## gaseous AlMe2(hmds), name: (bis(trimethylsilyl)amido)dimethylaluminium
ωB97M-V//ωB97X-D3(BJ) results
N 2p contribution to the orbital from which the electron is removed in vertical ionisation: 59 %
C 2p contribution to the orbital from which the electron is removed in vertical ionisation: 30 %
C 2s contribution to the orbital from which the electron is removed in vertical ionisation: 5 %
r_rms of the orbital vacated on vertical ionisation: 2.1 Å

## gaseous WF5(NiPr2), name: (diisopropylamido)pentafluorotungsten
ωB97M-V//ωB97X-D3(BJ) results
N 2p contribution to the orbital from which the electron is removed in vertical ionisation: 52 %
C 2p contribution to the orbital from which the electron is removed in vertical ionisation: 16 %
W 5d contribution to the orbital from which the electron is removed in vertical ionisation: 14 %
F 2p contribution to the orbital from which the electron is removed in vertical ionisation: 12 %
r_rms of the orbital vacated on vertical ionisation: 1.8 Å

## gaseous SbMe2(NEtMe), name: (ethylmethylamido)dimethylantimony
ωB97M-V//ωB97X-D3(BJ) results
N 2p contribution to the orbital from which the electron is removed in vertical ionisation: 70 %
C 2p contribution to the orbital from which the electron is removed in vertical ionisation: 12 %
H 1s contribution to the orbital from which the electron is removed in vertical ionisation: 11 %
r_rms of the orbital vacated on vertical ionisation: 1.7 Å